Computed values

Task: estimate the WC result for a film with its surfaces parallel to the (110) planes of Fe (elemental iron) (about 8 Å thick, with Ru for the outermost Fe).
Answer: electronic density of states near the Fermi level (within about 0.2 eV) 1.313 states/eV per atom, spin polarisation in the vicinity of the Fermi level 2.34 % and highest spin moment of any atom 2.490 μB

Q: What does HSE give for tetragonal tungstia [P4/ncc, tetragonal]?
A: The theoretical Eg^dir is 1.864 eV.
Experimentally, WO3 (P21/c) has a smallest direct gap of 3.5 eV (direct optical gap, photoelectrochemical).

Q: What does HSE give for Lu substituting for Hf in 1T-HfS2 [P-3m1] (under +3% of biaxial strain in the (0001) plane, 1 in 9)?
A: The theoretical largest energy gap near the Fermi level is 1.401 eV, the theoretical gap between the highest occupied and lowest unoccupied levels is 0.000 eV and the highest spin moment of any atom is 0.054 μB.
When undoped HfS2 (P-3m1) is measured, the band gap is 2.0 eV (indirect).

Q: What does PET-OMAD-S+D3(BJ) (machine-learned potential) give for orthorhombic BiLi9Sb2 [Immm, orthorhombic]?
A: The formation energy from the elements is -0.69 eV atom⁻¹.

Q: What does GGA-PBE give for a (111) slab of L12 MnNi3 [Pm-3m, cubic] (6.2 Å film)?
A: The mean nearest-neighbour distance is 2.493 angstrom, the height difference between the highest and lowest nuclei in the film is 4.225 angstrom and the shortest interatomic distance d_min is 2.486 angstrom.

Task: estimate the GGA-PBE result for a neutral V vacancy in MnVC2 [P-6m2] (36-atom cell).
Answer: electronic density of states near the Fermi level (within about 0.4 eV) 0.414 states/eV per atom

Task: estimate the PBE+D3(BJ) result for germanium replacing indium (Ge_In) (next to 1 In and 3 Te) in trigonal GaIn3Se3Te [P3m1, trigonal] (1 in 12) (remark: doubtful).
Answer: lattice parameter c 16.61 angstrom

Q: What does GGA-PBEsol give for a film with its surfaces parallel to the (111) planes of Cd3Pd (about 7 Å thick, with Al for the outermost Cd)?
A: The mean nearest-neighbour distance is 2.860 angstrom, the thickness excluding van der Waals radii is 4.735 angstrom and the minimum distance d_min from a substitution site to any atom in the rest of the slab is 2.884 angstrom.

Q: What does GGA-PBEsol give for orthorhombic Al4As2GaP3 [Imm2, orthorhombic]?
A: The theoretical energy band gap is 1.32 eV.

Task: estimate the GGA-PBEsol result for a (11-20) slab of hexagonal AgAl3 [P-6m2, hexagonal] (13.0 Å film).
Answer: mean nearest-neighbour distance 2.743 angstrom, height difference between the highest and lowest nuclei in the film 11.42 angstrom and shortest interatomic distance d_min 2.693 angstrom

Task: estimate the PET-OMAD-S (machine-learned potential) result for WMoSi4 [C2/m].
Answer: frequency of the lowest Γ-point optical mode (negative values denote imaginary frequencies) 156.2 cm-1

Task: estimate the GGA-PBEsol result for the (010) surface of AlNbO4 [Pbcn] (5.6 Å film).
Answer: E_vac − E_VBM 7.45 eV

Q: What does GGA-PBEsol give for a neutral silicon-site vacancy (V_Si) (site 3 of 4) in trigonal C4GeSi4Sn [P3m1, trigonal] (30-atom cell, from the pure elements)?
A: The formation energy is 4.22 eV.

Task: estimate the GGA-PBE result for In2AlGaO6 [R3] (remark: doubtful: it includes the strain energy of another functional's geometry).
Answer: formation energy from the elements -1.89 eV atom⁻¹

Task: estimate the GGA-PBE result for the (010) surface of TaNb2CN2 [Imm2] (8.8 Å film) (remark: doubtful: it includes the strain energy of another functional's geometry).
Answer: surface energy per unit area 1.32 J m-2

Task: estimate the GGA-PBEsol result for iodine replacing selenium (I_Se) (next to 2 Ga and 4 In) in tetragonal GaInSe2 [P4/mmm, tetragonal] (1 in 16).
Answer: electronic density of states near the Fermi level (within about 0.4 eV) 0.406 states/eV per atom